Calculated properties

Crystal; Case; Theory; Remark; Stable charge across the gap of amorphous Si3N4 [e]
near-interface V_O in a SiO2/Si3N4 stack; 0.4 Å into the amorphous Si3N4 from interface 2, at a site bonded to 2 Si; r2SCAN; "one site in one model; shallow levels aren't counted"; 0.00